Computed values

[r²SCAN ΔSCF on r²SCAN+rVV10 geometries] low-cristobalite SiO₂ (101) facet terminated by single silanols at 4.9/nm², C atom (in C16H41N4Nb; bonded to 3 H and C; one of 9 alike) of reacted Nb(NtBu)(NEt2)3 (turned into C16H41N4Nb (with H2 from the slab, on O)), 0.61 nm⁻² coverage (remark: not checked against measurements; other products may be lower): core-level C 1s binding-energy shift (relative to C bonded to 3 H and C in gaseous Nb(NtBu)(NEt2)3, 1.53 Å from its heavy neighbour) = 0.53 eV, initial-state part of the C 1s shift (relative to C bonded to 3 H and C in gaseous Nb(NtBu)(NEt2)3, 1.53 Å from its heavy neighbour) = 1.01 eV, final-state (screening) part of the C 1s shift (relative to C bonded to 3 H and C in gaseous Nb(NtBu)(NEt2)3, 1.53 Å from its heavy neighbour) = -0.48 eV